| Crystal | Theory | Ti-F separation at the saddle point for the dissociating bond [Å] | TS imaginary mode frequency with a frozen slab (absolute value) [cm^-1] | net Bader charge of the adsorbate at the transition state [e] | ZPE(TS) − ZPE(reactant state) [eV] |
|---|---|---|---|---|---|
| TiF3* dissociation to TiF2* and F* on C54-phase TiSi2(131) with mixed Si/Ti termination (indexed with a < b < c) | rev-vdW-DF2 | 3.78 | 84 | -0.52 | -0.01 |